Computed values

| crystal | symmetry | system | functional | result |
|---|---|---|---|---|
| Sn2Ge2SSe3 | Pm | +2.25% shear deformation between [001] and [100] | r2SCAN+rVV10 | mean nearest-neighbour distance 2.581 Å; shortest Se–neighbor distance in the first coordination shell 2.525 Å; longest center-to-vertex distance in the Se coordination polyhedron 2.799 Å |
| ZrSnS4 | - | nanosheet | DFT (PBE) | mean nearest-neighbour distance 2.571 Å; thickness between the outermost atoms 2.931 Å; a-axis length 3.677 Å; b-axis length 6.477 Å; average of the 6 shortest interatomic distances from the Zr site 2.590 Å |
| HfGe2SiO8 | Cmmm | +3.6% uniaxial strain along [010], other dimensions held | DFT (PBEsol) | mean nearest-neighbour distance 1.871 Å; shortest Hf–neighbor distance in the first coordination shell 2.035 Å; longest center-to-vertex distance in the Hf coordination polyhedron 2.112 Å |
| Rb4PdPtC4 | C2/m | +4.5% shear deformation between [010] and [100] | DFT (PBEsol) | mean nearest-neighbour distance 2.149 Å; shortest Rb–neighbor distance in the first coordination shell 3.113 Å; longest center-to-vertex distance in the Rb coordination polyhedron 3.974 Å |
| InGaSSe | R3m | uniaxial [11-20] strain of +3%, laterally clamped | r2SCAN+D3(BJ) | mean nearest-neighbour distance 2.496 Å; shortest Ga–neighbor distance in the first coordination shell 2.476 Å; longest center-to-vertex distance in the Ga coordination polyhedron 2.621 Å |
| CdHgSeTe | Pmm2 | +5.4% shear strain between [001] and [010] | r2SCAN meta-GGA | mean nearest-neighbour distance 2.719 Å; shortest Cd–neighbor distance in the first coordination shell 2.682 Å; longest center-to-vertex distance in the Cd coordination polyhedron 2.824 Å |
| ZrTiN2 | P4/mmm | biaxially strained by +2.25% in the (100) plane, cell otherwise fixed | DFT (PBEsol) | mean nearest-neighbour distance 2.231 Å; shortest Zr–neighbor distance in the first coordination shell 2.231 Å; longest center-to-vertex distance in the Zr coordination polyhedron 2.246 Å |
| W2N (ditungsten nitride) | I4_1/amd | lattice parameters set to Ta2N values | DFT (PBEsol) | mean nearest-neighbour distance 2.147 Å; average of the 3 shortest interatomic distances from the W site 2.176 Å |
| Pb2SrCaTi4O12 | I4/mmm | lattice parameters set to Ba2SrCaTi4O12 values | DFT-LDA | mean nearest-neighbour distance 2.090 Å; average of the 12 shortest interatomic distances from the Pb site 2.776 Å |
| Al2SeS | - | nanosheet, lattice parameters set to Ga2SeS values | DFT (PBE) | mean nearest-neighbour distance 2.418 Å; thickness between the outermost atoms 4.774 Å; average of the 4 shortest interatomic distances from the Al site 2.461 Å |
| aragonite-type strontium carbonate | - | lattice parameters set to CaCO3 values | DFT (PBE) | mean nearest-neighbour distance 1.517 Å; average of the 6 shortest interatomic distances from the Sr site 2.445 Å |
| InSbAlAs3 | Imm2 | on the lattice of InGaAlAs3 | DFT (PBEsol) | mean nearest-neighbour distance 2.472 Å; average of the 4 shortest interatomic distances from the Sb site 2.652 Å |
| Ga5Al3S8 | P3m1 | lattice parameters set to Ga5Al3Se8 values | PBE+D3(BJ) | mean nearest-neighbour distance 2.390 Å; average of the 3 shortest interatomic distances from the S site 2.390 Å |
| anatase-type zirconium dioxide | - | biaxially strained by -3% in the (110) plane, cell otherwise fixed | DFT (PBEsol) | mean nearest-neighbour distance 2.027 Å; shortest O–neighbor distance in the first coordination shell 2.027 Å; longest center-to-vertex distance in the O coordination polyhedron 2.111 Å |
| YB2 | P6/mmm | on the lattice of MgB2 | DFT (PBE) | mean nearest-neighbour distance 2.016 Å; average of the 12 shortest interatomic distances from the Y site 2.501 Å |
| KLiBi2O6 | R32 | uniaxial [1-100] strain of -3%, laterally clamped | DFT (PBEsol) | mean nearest-neighbour distance 2.132 Å; shortest Bi–neighbor distance in the first coordination shell 2.080 Å; longest center-to-vertex distance in the Bi coordination polyhedron 2.136 Å |